First-principles data

Ba2PoMnO6 in Fm-3m, no. 225, neutral interstitial Mn, 40-atom supercell | AM05+U (remark: not the ground state) | net magnetic moment of the simulation cell (spin only): 19 μ_B | maximum site-projected spin moment: 4.008 μ_B
Rb2Sb2SSe3 in P1, P substituting for Se (site 1 of 3), 1 in 12 | r2SCAN | net magnetic moment of the simulation cell (spin only): 1 μ_B | maximum site-projected spin moment: 0.297 μ_B
LiCa4B3N6 in Im-3m, no. 229, neutral interstitial H atom, 28-atom supercell | r²SCAN+D3(BJ) | net magnetic moment of the simulation cell (spin only): 1 μ_B | maximum site-projected spin moment: 0.154 μ_B
ZrMoZn4 in F-43m, no. 216, Mn at the Mo position, 1 in every 4 substituted | AM05 (remark: doubtful) | net magnetic moment of the simulation cell (spin only): 2.734 μ_B
Ba2LaFeO6 in Fm-3m, no. 225, K at the Ba position, 1 in every 8 substituted | r2SCAN (remark: not the ground state) | net magnetic moment of the simulation cell (spin only): 13 μ_B | maximum site-projected spin moment: 2.524 μ_B
CoZnSnO4 in Imma, no. 74, neutral antisite Co on the Zn sublattice, 28-atom supercell | HISS | net magnetic moment of the simulation cell (spin only): 15 μ_B | maximum site-projected spin moment: 2.700 μ_B
double perovskite MgLa2GeO6, Na at the La position, 1 in every 8 substituted | WC (remark: doubtful: the moment doesn't fit the electron count, so bands are partly filled on this k-mesh) | net magnetic moment of the simulation cell (spin only): 1.801 μ_B | maximum site-projected spin moment: 0.129 μ_B
La2W3O12 in C2/c, no. 15, Cu at the W position (4-fold site), 1 in every 6 substituted | BLYP | net magnetic moment of the simulation cell (spin only): 1 μ_B | maximum site-projected spin moment: 0.524 μ_B
Mg4STe3 in Pmm2, no. 25, As at the S position, 1 in every 4 substituted | PBEsol+SOC | net magnetic moment of the simulation cell (spin only): 0.971 μ_B | maximum site-projected spin moment: 0.271 μ_B | max. abs. orbital moment on a single atom: 0.004 μ_B
nine-layer rhombohedral BaRuO3, Co at the Ru position (site 1 of 2), x_Co = 16.7% | HISS | net magnetic moment of the simulation cell (spin only): 1 μ_B | maximum site-projected spin moment: 1.853 μ_B
MgZn3O4 in Cmcm, neutral Zn vacancy (site 1 of 2), 32-atom cell | r2SCAN | net magnetic moment of the simulation cell (spin only): 2 μ_B | maximum site-projected spin moment: 0.352 μ_B
Mg2SiO4 in P-3m1, no. 164, Ag at the Si position, 1 in every 4 substituted | vdW-DF2 | net magnetic moment of the simulation cell (spin only): 0.999 μ_B | maximum site-projected spin moment: 0.543 μ_B
MgMn5O8 in I-4m2, no. 119, Mo at the Mn position (site 1 of 2), 1 in every 10 substituted | LDA (remark: not the ground state) | net magnetic moment of the simulation cell (spin only): 39 μ_B | maximum site-projected spin moment: 4.490 μ_B
delafossite YCuO2 in R-3m, no. 166, Si at the O position, x_Si = 3.12% | r2SCAN | net magnetic moment of the simulation cell (spin only): 2 μ_B | maximum site-projected spin moment: 0.342 μ_B
In2GaBAs4 in Pmm2, no. 25, S at the As position (next to 2 B), 1 in every 16 substituted | r²SCAN+D4 | net magnetic moment of the simulation cell (spin only): 0.926 μ_B | maximum site-projected spin moment: 0.318 μ_B
gunningite (H2ZnSO5), neutral Zn vacancy defect, 36-atom supercell | optB88-vdW | net magnetic moment of the simulation cell (spin only): 2 μ_B | maximum site-projected spin moment: 0.291 μ_B
Sc7CoBr12 in R-3, no. 148, Hf at the Sc position (next to 5 Br and 1 Co), x_Hf = 7.14% | r2SCAN | net magnetic moment of the simulation cell (spin only): 1 μ_B | maximum site-projected spin moment: 0.449 μ_B
wolframite-type InVO4 in P2/c, Zn substituting for In, 1 in 4 | PBEsol | net magnetic moment of the simulation cell (spin only): 0.968 μ_B | maximum site-projected spin moment: 0.132 μ_B
HgZnC4N4S4 in P1, no. 1, As at the S position, 1 in every 8 substituted | r2SCAN | net magnetic moment of the simulation cell (spin only): 1 μ_B | maximum site-projected spin moment: 0.230 μ_B
Si2CN4 in Pc, Fe substituting for Si, 1 in 8 | TASK | net magnetic moment of the simulation cell (spin only): 4 μ_B | maximum site-projected spin moment: 3.910 μ_B
BaLaCuS2Se in Cmcm, no. 63, P at the Se position, 1 in every 6 substituted | MS1 | net magnetic moment of the simulation cell (spin only): 1 μ_B | maximum site-projected spin moment: 0.170 μ_B
OsBr4 in Cmmm, no. 65, Fe at the Os position, 1 in every 6 substituted | LDA | net magnetic moment of the simulation cell (spin only): 1.996 μ_B | maximum site-projected spin moment: 3.137 μ_B
GeSiN2O in Cc, Ga substituting for Si, 16.7% Ga | PBEsol | net magnetic moment of the simulation cell (spin only): 1 μ_B | maximum site-projected spin moment: 0.118 μ_B
MnGa2S2Se2 in P1, no. 1, neutral antisite Se on the S sublattice (site 1 of 2), 35-atom supercell | r²SCAN+rVV10 | net magnetic moment of the simulation cell (spin only): 25 μ_B | maximum site-projected spin moment: 4.399 μ_B